Calculated properties

* Al2PSb (space group P-4m2), +1% uniaxial strain along [100]: GGA-PBEsol lattice constant c 5.785 Å, density 3.494 g/cm³, mean distance to the nearest neighbour 2.472 Å, shortest distance from Sb to its first shell of neighbours 2.612 Å, longest distance from Sb to its first shell of neighbours 2.617 Å, mean transverse strain -0.265 %